Simulation summary

- Ti$_2$Hf$_2$MoC$_5$ in No. 166, vanadium dopant on a Hf site, 1 in 8: r²SCAN+SOC average DOS within approximately ±0.4 eV of the Fermi level 0.245 states/eV per atom
- Ir$_2$CoPtGe$_4$Si$_4$ in No. 10: mBEEF average DOS within approximately ±0.4 eV of the Fermi level 0.284 states/eV per atom, mixing energy relative to IrPtGe$_2$Si$_2$ and IrCoGe$_2$Si$_2$ in the R$\bar{3}$m structure 3.557 meV atom⁻¹
- Pt$_5$Se$_6$Te$_4$ in No. 156: rev-vdW-DF2 average DOS within approximately ±0.4 eV of the Fermi level 0.320 states/eV per atom
- Zr$_3$VNi$_8$Ga$_4$ in No. 221: DFT (r2SCAN) average DOS within approximately ±0.4 eV of the Fermi level 0.652 states/eV per atom, mixing energy relative to VNi$_2$Ga and ZrNi$_2$Ga in the Fm$\bar{3}$m structure -14.33 meV atom⁻¹
- CaLa$_4$Se$_5$ in No. 87, point defect Cl$_\text{Se}$ (next to 1 Ca and 5 La), 1 in 15: DFT (r2SCAN) average DOS within approximately ±0.4 eV of the Fermi level 0.537 states/eV per atom
- La$_{14}$InAl in No. 123, neutral point defect In$_\text{i}$, 32-atom cell: BEEF-vdW average DOS within approximately ±0.4 eV of the Fermi level 1.449 states/eV per atom
- TaC in P63/mmc, neutral C interstitial, 36-atom cell: DFT (PBEsol) average DOS within approximately ±0.4 eV of the Fermi level 0.404 states/eV per atom
- FePt$_4$PdP in No. 123: GAM (remark: not the ground state) average DOS within approximately ±0.4 eV of the Fermi level 0.623 states/eV per atom, spin polarisation near the Fermi level -61.16 %, largest atomic spin magnetic moment 3.528 Bohr magnetons
- Zr6RuTe2 in P31m, Cl substituting for Te, 1 in 6: rev-vdW-DF2 average DOS within approximately ±0.4 eV of the Fermi level 0.851 states/eV per atom
- Ni$_5$AlS$_2$ in No. 139: mBEEF average DOS within approximately ±0.4 eV of the Fermi level 0.502 states/eV per atom
- YLu$_2$Au$_5$ in No. 38: DFT (r2SCAN) average DOS within approximately ±0.4 eV of the Fermi level 0.511 states/eV per atom, shear modulus (VRH average) 37.07 GPa, aggregate Young's modulus Y (VRH) 99.63 GPa, highest Gamma-point phonon wavenumber of the calculated cell 162.7 cm⁻¹, Poisson's ratio (Voigt–Reuss–Hill average) 0.344, polycrystalline longitudinal sound velocity 3.355 km s⁻¹
- Sn$_2$GeSi in No. 6, point defect Sb$_\text{Sn}$ (site 4 of 6), 1 in 12: vdW-DF3-opt1 average DOS within approximately ±0.4 eV of the Fermi level 0.179 states/eV per atom
- La$_3$RhAg$_2$In$_3$ in No. 157, point defect Sn$_\text{In}$, 1 in 9: DFT (r2SCAN) average DOS within approximately ±0.4 eV of the Fermi level 0.799 states/eV per atom
- FeCoPdNi in No. 99, point defect Mn$_\text{Fe}$, 1 in 8: DFT (PBEsol) average DOS within approximately ±0.4 eV of the Fermi level 1.073 states/eV per atom, spin polarisation near the Fermi level -64.53 %, total magnetization of the cell 45.42 Bohr magnetons, largest atomic spin magnetic moment 3.288 Bohr magnetons
- CuHf$_2$Bi$_3$ in No. 115, point defect Ge$_\text{Bi}$ (8-fold site), 1 in 12: DFT (PBEsol) average DOS within approximately ±0.4 eV of the Fermi level 0.602 states/eV per atom
- NbW2MoS8 in Pmm2: r²SCAN-L average DOS within approximately ±0.4 eV of the Fermi level 0.300 states/eV per atom